Simulation summary

Formula & Space group & Functional & Average surface energy of the equilibrium crystal shape from slabs relaxed with a machine-learned potential rather than DFT [J/m^2] & Percentage area of the dominant form in the equilibrium habit, from slabs optimised with a machine-learned interatomic potential and not DFT [%] & Flatness of the Wulff polyhedron based on surface slabs relaxed only with a machine-learned force field & Wulff shape elongation (MLIP-relaxed slabs, no DFT relaxation) & ECS sphericity from MLFF-relaxed slabs without DFT relaxation \\
\hline
HfNiGa & P$\bar{6}$2m & a learned potential, on slabs that it relaxed and DFT didn't & 2.25 & 51 & 1.082 & 1 & 0.97 \\